With r²SCAN, we obtain for neutral Mo on the Se site (site 3 of 5) in trigonal Mo4S2Se5Te [P3m1] (supercell of 36 atoms) (remark: doubtful: the moment doesn't fit the electron count, so bands are partly filled on this k-mesh) a calculated HOMO-LUMO energy gap ΔE_HL of 0.000 eV.
With optB88-vdW, we obtain for Ga substituting for Mg in Mg2Si [Fm-3m] (1 in 16) a calculated HOMO-LUMO energy gap ΔE_HL of 0.000 eV.
With MS0, we obtain for a neutral native As interstitial in monoclinic Ta2Nb2As5P3 [Cm] (supercell of 36 atoms) a calculated HOMO-LUMO energy gap ΔE_HL of 0.000 eV.
Calculations on a neutral O vacancy defect (site 2 of 3) in double perovskite LiLa2ReO6 (supercell of 40 atoms) with MS0 yield a calculated HOMO-LUMO energy gap ΔE_HL of 0.073 eV.
Calculations on monoclinic TaNb5P6 [C2] with HSE06 yield a calculated HOMO-LUMO energy gap ΔE_HL of 0.044 eV.
Calculations on hexagonal BaAgBi [P6_3/mmc] with r2SCAN+D3(BJ) yield a calculated HOMO-LUMO energy gap ΔE_HL of 0.000 eV.
With r²SCAN, we obtain for a neutral Sb vacancy (site 1 of 3) in Ga2Al6As5Sb3 [Cm] (48-atom cell) a calculated HOMO-LUMO energy gap ΔE_HL of 0.061 eV.
With HSE06+D3(BJ), we obtain for neutral Sb on the S site (6-fold site) in trigonal Bi2Sb4S2Te7 [P3m1] (supercell of 45 atoms) (remark: doubtful: a missing or small moment may come from starting with too little spin, or none) a calculated HOMO-LUMO energy gap ΔE_HL of 0.000 eV.
Calculations on Mn substituting for Bi in La2BiSbTe2 [P-4m2] (1 in 4) with PBEsol (remark: doubtful: the moment doesn't fit the electron count, so bands are partly filled on this k-mesh) yield a calculated HOMO-LUMO energy gap ΔE_HL of 0.000 eV.
With MS1, we obtain for Nb substituting for Ru in FeSi-type RuSi [P213] (1 in 16) a calculated HOMO-LUMO energy gap ΔE_HL of 0.000 eV.
Calculations on substitutional Pb on the In site in rhombohedral InGa3PAs3 [R3m] (on 1 of 4 sublattice sites) with WC yield a calculated HOMO-LUMO energy gap ΔE_HL of 0.000 eV.
Calculations on a free-standing 2D crystal of VPt3S2Se6 with PBEsol yield a calculated HOMO-LUMO energy gap ΔE_HL of 0.000 eV.
With DD-r2SCANH, we obtain for substitutional Re on the Mg site in cubic Mg2SiO4 (dimagnesium silicate) [Fd-3m] (on 1 of 8 sublattice sites) a calculated HOMO-LUMO energy gap ΔE_HL of 4.001 eV, a net spin magnetisation per cell of 1 μB and a largest single-site spin moment (m_max) of 0.655 μB.
Calculations on tetragonal MoPO5 [P4/n] with HSE06@PBE yield a calculated HOMO-LUMO energy gap ΔE_HL of 2.377 eV and a largest single-site spin moment (m_max) of 0.821 μB.
With r2SCAN+D3(BJ), we obtain for Ge substituting for In (next to 4 Sb) in InAlPSb [R3m] (1 in 8) a calculated HOMO-LUMO energy gap ΔE_HL of 0.000 eV.
Calculations on a neutral In vacancy defect (next to 4 P) in tetragonal ordered InP0.75As0.25 [P-4m2] (supercell of 32 atoms) with LDA yield a calculated HOMO-LUMO energy gap ΔE_HL of 0.000 eV.